Computed values

Y-Pt-Ga compound YPtGa (space group Pnma, no. 62) by r²SCAN (remark: metallic, and in good metals electrons carry most of the heat) => bulk/shear modulus ratio 3.62, longitudinal sound velocity vL 4.08 km s⁻¹, vt 1.83 km s⁻¹, vm 2.07 km s⁻¹, Debye temperature TD 229 K, κ_min 0.60 W/(m K)
barium nickel copper nitride Ba2NiCuN (space group P4/mmm, no. 123) by r²SCAN (remark: metallic, and in good metals electrons carry most of the heat) => bulk/shear modulus ratio 2.04, longitudinal sound velocity vL 4.02 km s⁻¹, vt 2.19 km s⁻¹, vm 2.44 km s⁻¹, Debye temperature TD 255 K, κ_min 0.58 W/(m K)
Ag4SbS5 (space group I4/m, no. 87) by r²SCAN (remark: metallic, and in good metals electrons carry most of the heat) => bulk/shear modulus ratio 3.01, longitudinal sound velocity vL 4.13 km s⁻¹, vt 1.98 km s⁻¹, vm 2.23 km s⁻¹, Debye temperature TD 247 K, κ_min 0.63 W/(m K)
Ba-Mg-Au compound Ba2Mg12Au7 (space group P-6, no. 174) by r²SCAN (remark: metallic, and in good metals electrons carry most of the heat) => bulk/shear modulus ratio 3.14, longitudinal sound velocity vL 3.40 km s⁻¹, vt 1.61 km s⁻¹, vm 1.81 km s⁻¹, Debye temperature TD 191 K, κ_min 0.46 W/(m K)
Sr-Ca-Sn compound SrCaSn (space group P21/m, no. 11) by r²SCAN => bulk/shear modulus ratio 1.43, longitudinal sound velocity vL 4.01 km s⁻¹, vt 2.41 km s⁻¹, vm 2.67 km s⁻¹, Debye temperature TD 242 K, κ_min 0.46 W/(m K)
CaCoOS (space group P63mc, no. 186) by r²SCAN => bulk/shear modulus ratio 2.09, longitudinal sound velocity vL 5.90 km s⁻¹, vt 3.19 km s⁻¹, vm 3.56 km s⁻¹, Debye temperature TD 415 K, κ_min 1.0 W/(m K)
Rh-Ga-Al compound Rh3GaAl2 (space group P4/mmm, no. 123) by r²SCAN (remark: metallic, and in good metals electrons carry most of the heat) => bulk/shear modulus ratio 2.08, longitudinal sound velocity vL 6.27 km s⁻¹, vt 3.39 km s⁻¹, vm 3.79 km s⁻¹, Debye temperature TD 476 K, κ_min 1.3 W/(m K)
magnesium platinum telluride MgPt5Te (space group P4/mmm, no. 123) by r²SCAN (remark: metallic, and in good metals electrons carry most of the heat) => bulk/shear modulus ratio 2.81, longitudinal sound velocity vL 4.14 km s⁻¹, vt 2.03 km s⁻¹, vm 2.28 km s⁻¹, Debye temperature TD 264 K, κ_min 0.69 W/(m K)
Zr4SiTe2 (space group I4/mcm, no. 140) by r²SCAN (remark: metallic, and in good metals electrons carry most of the heat) => bulk/shear modulus ratio 1.71, longitudinal sound velocity vL 4.72 km s⁻¹, vt 2.70 km s⁻¹, vm 3.01 km s⁻¹, Debye temperature TD 317 K, κ_min 0.71 W/(m K)
LiB13C2 (space group Imma, no. 74) by r²SCAN => bulk/shear modulus ratio 2.36, longitudinal sound velocity vL 11.8 km s⁻¹, vt 6.15 km s⁻¹, vm 6.88 km s⁻¹, Debye temperature TD 1038 K, κ_min 3.4 W/(m K)
Ca-Sc-Mg compound CaSc2Mg3 (space group P4/mmm, no. 123) by r²SCAN (remark: metallic, and in good metals electrons carry most of the heat) => bulk/shear modulus ratio 1.61, longitudinal sound velocity vL 5.83 km s⁻¹, vt 3.40 km s⁻¹, vm 3.77 km s⁻¹, Debye temperature TD 380 K, κ_min 0.81 W/(m K)
SrZrSi2O7 (space group C2, no. 5) by r²SCAN => bulk/shear modulus ratio 2.19, longitudinal sound velocity vL 7.47 km s⁻¹, vt 3.98 km s⁻¹, vm 4.45 km s⁻¹, Debye temperature TD 564 K, κ_min 1.6 W/(m K)